First-principles data

bare Mo(110) surface, C atom (in C8H13Pt; bonded to H and 2 C, and to 2 Mo of the surface) of the adsorbed product of the step Pt(MeCp)Me3 → Pt(MeCp)Me2* + Me*, coverage = 0.89/nm2 | PBEsol ΔSCF on r2SCAN+rVV10 geometries (remark: its lab check passed, but had no case like this; the product may have lower forms) | core-level C 1s binding energy (from the Fermi level, calibrated to one measured line): 284.31 eV
gaseous isopropanol (iPrOH), C atom (bonded to H, O and 2 C), isolated molecule | r2SCAN ΔSCF on r2SCAN+rVV10 geometries | core-level C 1s binding energy (from the vacuum level, calibrated to one measured line): 292.25 eV | core-level C 1s binding-energy shift (relative to C bonded to 4 H in gaseous CH4): 1.41 eV | initial-state part of the C 1s shift (relative to C bonded to 4 H in gaseous CH4): 2.02 eV | final-state (screening) part of the C 1s shift (relative to C bonded to 4 H in gaseous CH4): -0.61 eV
clean RuAl(110), C atom (in C8H12Pt; bonded to 3 C) of reacted Pt(MeCp)Me3 (split into C8H12Pt (on Al and Ru), CH3 (on Al and Ru) and H (on Ru)), coverage = 1.00/nm2 | PBEsol ΔSCF on r2SCAN+rVV10 geometries (remark: its lab check passed, but had no case like this; other products may be lower) | core-level C 1s binding energy (from the Fermi level, calibrated to one measured line): 284.04 eV
clean CoSi2(111) with the surface stacking sequence Si/Co/Si, C atom (in CHO; bonded to H and O, and to Co of the surface) of reacted HCOOH (split into OH (on Si) and CHO (on Co and Si)), coverage = 0.91/nm2 | PBEsol ΔSCF on r2SCAN+rVV10 geometries (remark: its lab check passed, but had no case like this; other products may be lower) | core-level C 1s binding energy (from the Fermi level, calibrated to one measured line): 284.97 eV
hydroxylated α-cristobalite SiO2(101) (single silanols, 4.9 OH/nm²), C atom (in C3H10HfNO2; bonded to 3 H and N) of the adsorbed product of the step O-Hf(NEtMe)2(OH)* + H2O → O-Hf(NEtMe)(OH)2* + HNEtMe (earlier: Hf(NEtMe)4 binds at O-H and loses NEtMe as HNEtMe, then H2O replaces the grafted group's NEtMe with OH, releasing HNEtMe), coverage = 0.61/nm2 | HSE06 ΔSCF on r2SCAN+rVV10 geometries (remark: its lab check passed, but had no case like this; the product may have lower forms) | core-level C 1s binding energy (from the vacuum level of the adsorbate-free surface, calibrated to one measured line): 291.27 eV
gaseous methylhydrazine (MeNHNH2), C atom (bonded to 3 H and N), isolated-molecule calculation | HSE06 ΔSCF on r2SCAN+rVV10 geometries | core-level C 1s binding energy (from the vacuum level, calibrated to one measured line): 291.61 eV | core-level C 1s binding-energy shift (relative to C bonded to 4 H in gaseous CH4): 0.77 eV
hydroxylated monoclinic HfO2(-111), with 2.3 terminal OH and 2.3 bridging OH per nm², C atom (bonded to 2 H, N and C; one of 4 alike) of intact adsorbed Hf(NEtMe)4, coverage 0.76 per nm² | HSE06 ΔSCF on r2SCAN+rVV10 geometries (remark: its lab check passed, but had no case like this) | core-level C 1s binding energy (from the vacuum level of the adsorbate-free surface, calibrated to one measured line): 290.25 eV
0.25 ML O(hcp)/Ru(0001)-(2×2), C atom (in C6H18N3Sn; bonded to 3 H and N; C-N 1.47 Å; one of 5 alike) of reacted Sn(NMe2)4 (split into C6H18N3Sn (on Ru) and C2H6N (on Ru)), coverage = 0.99/nm2 | PBEsol ΔSCF on r2SCAN+rVV10 geometries (remark: its lab check passed, but had no case like this; other products may be lower) | core-level C 1s binding energy (from the Fermi level, calibrated to one measured line): 284.89 eV